Q: What does r²SCAN give for Sr_Ba in tetragonal Ba2CoSi2O7 (12.5% Sr doping)?
A: The computed max. energy gap near EF is 1.956 eV and the computed E_LUMO − E_HOMO is 1.956 eV.

Q: What does PBEsol give for neutral H_i in SrGe2O5 (space group P-1) (48-site supercell)?
A: The computed max. energy gap near EF is 2.427 eV and the computed E_LUMO − E_HOMO is 0.000 eV.